{"formula": "trigonal NbB2", "sg": "P-3m1", "case": "chlorine atom occupying a boron lattice site (Cl_B), sublattice concentration 1/36", "xc": "r2SCAN", "average DOS within approximately ±0.4 eV of the Fermi level [states/eV per atom]": 0.325}
{"formula": "CaAgCu2Ni2", "sg": "Imm2", "xc": "PBEsol", "compression modulus [GPa]": 121}
{"formula": "orthorhombic Mg2Cd2S3Se", "sg": "Cmmm", "case": "neutral interstitial hydrogen atom (H_i), vs. pure elements, 32 atoms/cell", "xc": "LDA", "remark": "doubtful: it includes the strain energy of another functional's geometry", "defect formation enthalpy ΔH_f [eV]": 0.58}
{"formula": "tetragonal Ba2ThS6", "sg": "P42/nmc", "case": "(100) surface, t_film = 10.9 Å", "xc": "r2SCAN+SOC", "electron affinity [eV]": 3.06}